Q: What does transition-state theory on RPBE give for a single In adatom at an A step (with a square microfacet) of Co(0001) (remark: the same calculation in r2SCAN+rVV10 missed its lab check on barriers)?
A: The rate per path of descending the step by a hop (25 °C) is 3.5e+06 s⁻¹, the rate per path of descending the step by a hop (100 °C) is 3.8e+07 s⁻¹, the rate per path of descending the step by a hop (250 °C) is 5.7e+08 s⁻¹ and the rate per path of descending the step by a hop (400 °C) is 2.6e+09 s⁻¹.

Task: estimate the transition-state theory on RPBE with r2SCAN+rVV10's prefactor result for an isolated Al adatom at an In-alloyed A-type step edge on Al(111) (In in alternate edge sites) (remark: the same calculation in r2SCAN+rVV10 missed its lab check on barriers; the adatom is metastable, as it's lower once it enters or rearranges the surface; the added element's arrangement is assumed).
Answer: rate per path of descending the step by a hop (25 °C) 6800 s⁻¹, rate per path of descending the step by a hop (100 °C) 410000 s⁻¹, rate per path of descending the step by a hop (250 °C) 4.3e+07 s⁻¹ and rate per path of descending the step by a hop (400 °C) 5.7e+08 s⁻¹

Q: What does transition-state theory on r2SCAN+rVV10 give for a single Zr adatom at a close-packed step on the Mo(110) surface (remark: this method missed its lab check on barriers; the slab's magnetism may be an artefact)?
A: The rate per path of descending the step by a hop (25 °C) is 4.6e-13 s⁻¹, the rate per path of descending the step by a hop (100 °C) is 4.5e-08 s⁻¹, the rate per path of descending the step by a hop (250 °C) is 0.022 s⁻¹ and the rate per path of descending the step by a hop (400 °C) is 30 s⁻¹.

Q: What does transition-state theory on r2SCAN+rVV10 give for a single Rh adatom at an A step (with a square microfacet) of Os(0001) (remark: this method missed its lab check on barriers)?
A: The rate per path of descending the step by a hop (25 °C) is 0.85 s⁻¹, the rate per path of descending the step by a hop (100 °C) is 280 s⁻¹, the rate per path of descending the step by a hop (250 °C) is 210000 s⁻¹ and the rate per path of descending the step by a hop (400 °C) is 8.2e+06 s⁻¹.

Q: What does transition-state theory on RPBE with r2SCAN+rVV10's prefactor give for a single Sn adatom at a close-packed step on the Ag(100) surface (remark: the same calculation in r2SCAN+rVV10 missed its lab check on barriers)?
A: The rate per path of descending the step by a hop (25 °C) is 0.016 s⁻¹, the rate per path of descending the step by a hop (100 °C) is 11 s⁻¹, the rate per path of descending the step by a hop (250 °C) is 19000 s⁻¹ and the rate per path of descending the step by a hop (400 °C) is 1.2e+06 s⁻¹.

Q: What does transition-state theory on RPBE give for a single Al adatom at a close-packed step on the Ni(100) surface (remark: the same calculation in r2SCAN+rVV10 missed its lab check on barriers)?
A: The rate per path of descending the step by a hop (25 °C) is 0.041 s⁻¹, the rate per path of descending the step by a hop (100 °C) is 30 s⁻¹, the rate per path of descending the step by a hop (250 °C) is 56000 s⁻¹ and the rate per path of descending the step by a hop (400 °C) is 3.7e+06 s⁻¹.

Task: estimate the transition-state theory on RPBE with PBEsol's prefactor result for an isolated In adatom at the A step of stepped Pt(111) (square microfacet) (remark: the same calculation in r2SCAN+rVV10 missed its lab check on barriers; only a scale, as the barrier is under 3 kT).
Answer: rate per path of descending the step by a hop (250 °C) 1.4e+11 s⁻¹ and rate per path of descending the step by a hop (400 °C) 2.4e+11 s⁻¹

Task: estimate the transition-state theory on r2SCAN+rVV10 with PBEsol's prefactor result for a single Sb adatom at a close-packed step of Nb(110) (remark: this method missed its lab check on barriers; the program warned about an electronic state; the slab's magnetism may be an artefact).
Answer: rate per path of descending the step by a hop (25 °C) 8.4e-07 s⁻¹, rate per path of descending the step by a hop (100 °C) 0.0041 s⁻¹, rate per path of descending the step by a hop (250 °C) 67 s⁻¹ and rate per path of descending the step by a hop (400 °C) 14000 s⁻¹